Formula	Symmetry	System	Theory	Remark	Result
wurtzite AlN with Si on 4.17% of the cation sites and C on 4.17% of the anion sites	-	stress-free, one quasi-random Al46Si2C2N46 cell, lowest unconstrained path found for polarization reversal in 48 formula units	r2SCAN	not checked against measurements	energy barrier for polarization reversal 88.1 meV per formula unit
MgO	Fm-3m	N on O's site next to Sc on Mg's site, charge 0, atom: Sc with 1 N at 2.00 Å and 5 O at 2.14 to 2.22 Å, part of the defect	HSE06 ΔSCF on r²SCAN geometries	such values missed their lab check, which had only other elements	Sc 2p core-level binding energy shift relative to substitutional Sc on the Mg site in charge state +1 -1.59 eV
amorphous In-Ga oxide (In:Ga = 1:5)	-	O atom (bonded to 1 In and 2 Ga; 2.62 Å from the defect) at interstitial H (charge -1; as H on metal; nearest metals Ga at 1.6 Å, Ga at 2.9 Å, In at 3.4 Å, In at 3.4 Å and Ga at 3.5 Å)	HSE06 on r²SCAN geometries	such values missed their lab check; a learned potential made the glass; usually not the lowest form at this charge	electric quadrupole coupling constant C_Q of the O-17 nucleus 6.41 MHz
HfZrO4	Pc	N on O's site next to Ta on Hf's site, polar orthorhombic phase, Hf and Zr in alternate (001) planes, charge +1, spin 1/2, on the O site with 2 Hf and 1 Zr at a mean 2.11 Å, about C1 symmetry, nucleus: O with 2 Zr at 2.03 to 2.15 Å and 1 Hf at 2.14 Å, 2.86 Å from the atom with the most spin	HSE06	this charge is never the stable one	atomic p spin population ρp (PAW sphere) 0.015 electrons
the reaction Ti(N(CH3)2)4(g) + 2 SiH3Cl(g) → TiSi2(s) + 2 HN(CH3)2(g) + 2 CH3NCH2(g) + 2 H2(g) + 2 HCl(g)	-	-	CCSD(T) with measured sublimation enthalpies and rev-vdW-DF2's formation energy of the solid	-	ΔH_rxn(298 K) 3.17 eV
ZnInGaO4	R3m	Y on Zn's site, ordered model, charge +1, no free-carrier scattering, 1e20 defects/cm³	HSE06 (partly with r²SCAN force constants) + T-matrix and Boltzmann transport	the same calculation in r2SCAN missed its lab check on dopants that give free carriers; the real, disordered material conducts heat much less well	mean phonon-defect scattering rate at 1.5 THz (mass perturbation only) 0.076 ns⁻¹
single germanium atom substituted into the titanium lattice 4.5 Å beneath the (0001) face	-	-	r²SCAN+rVV10 on rescaled rev-vdW-DF2 geometries	the same calculation in rev-vdW-DF2 missed its lab check on pure metals; magnetic, but relaxed without spin	E_f(Ge_Ti) with respect to solid Ge and Ti -1.72 eV
cubic BAs	F-43m	C on As's site next to a vacancy of B, charge -1, C3v symmetry, local vibrational mode: the 4th highest of 5, in a phonon gap	r2SCAN	its lab check passed, but had no case like this; the ground state's spin is unsure; another spin is lower in r2SCAN	¹²C→¹³C isotope shift of the harmonic frequency for the defect's C atom -10.7 cm⁻¹
the reaction Rh(C2H4)(acac)* → Rh(C2H4)* + acac* on Rh(100)	-	acac: acetylacetonate	RPBE//rev-vdW-DF2	-	ETS − EIS, with the adsorbed reactant as initial state 0.50 eV
pyridine adsorbed on Si(111), with one OH on each top Si atom	-	coverage 0.87 per nm², intact	r²SCAN+rVV10	an idealized termination	adsorption-induced vacuum level shift -0.51 eV
Pca21 Hf0.5Zr0.5O2 with Se replacing 6.25% of the anions	-	stress-free, one quasi-random Hf16Zr16O60Se4 cell, single domain, axis 1 the long one and 3 along the polarization as counted from fluorite	r2SCAN	not checked against measurements	piezoelectric modulus e33 -1.00 C/m²; piezoelectric modulus e31 -1.57 C/m²; piezoelectric modulus e32 -2.50 C/m²; piezoelectric modulus e15 -0.38 C/m²; piezoelectric modulus e24 0.54 C/m²
cubic diindium trioxide	-	Ti–Mg defect pair (Ti_In–Mg_In), charge 0, on the In site with 6 O at 2.18 Å and the In site with 6 O at 2.13 to 2.23 Å, atom: Mg with 6 O at 2.10 to 2.35 Å, part of the defect	r²SCAN ΔSCF	such values missed their lab check, which had only other elements; the frozen core may make Mg's shifts 10 to 20% too large	Mg 2p core-level binding energy shift relative to substitutional Mg on the In site in charge state -1 0.51 eV; initial-state Mg 2p binding-energy shift with respect to the Mg_In defect with charge -1 0.51 eV; final-state relaxation contribution to the Mg 2p BE shift (reference: Mg on the In sublattice at charge -1) 0.00 eV
AlH(CH3)2 adsorbed on Al-terminated θ-CuAl2(001) precovered with 2.2 Me-amd per nm²	-	1.83 nm² cell, Me-amd: N,N'-dimethylacetamidinate	rev-vdW-DF2	the layer has a lower arrangement that the search missed	net Bader charge of the adsorbate -0.54 e; work function change upon adsorption, ΔΦ 0.20 eV; ω_max of the adsorbate (harmonic) 3021 cm⁻¹
monoclinic zirconium(IV) oxide	P21/c, No. 14	Ru atom occupying a Zr lattice site (Ru_Zr), charge 0, spin 1, about C1 symmetry, nucleus: Zr with 7 O at 2.05 to 2.26 Å, 3.17 Å from the atom with the most spin	r²SCAN on HSE06 geometries	-	atomic spin population (Voronoi partitioning) 0.003 electrons
reaction IrCp(CO)2* + O* → IrCp(CO)* + CO2* on Ir(211) precovered with 7.7 O per nm²	-	1.82 nm² cell	optB88-vdW//rev-vdW-DF2	the same calculation in rev-vdW-DF2 missed its lab check on clean surfaces' barriers; an adsorbed state may be short-lived; the barrier may be too low, as DFT didn't follow the whole path; DFT didn't follow the whole path	activation energy Ea (reference: reactants adsorbed separately) 1.84 eV
Si0.5Ge0.5(100)-(2×1) slab whose dimer atoms each carry one H	-	S atom (bonded to Si and Ge of the surface) of adsorbed atomic S, coverage 0.82 per nm²	r²SCAN on r²SCAN+rVV10 geometries	one random arrangement of the alloy; a bond of the surface opens	initial-state Bader charge of S (no core hole) -1.05 e; Bader charge on core-ionised S, counting the hole's positive charge -0.64 e; Bader electrons gained by the adsorbate upon core-hole creation (overestimates the charge transfer) 0.59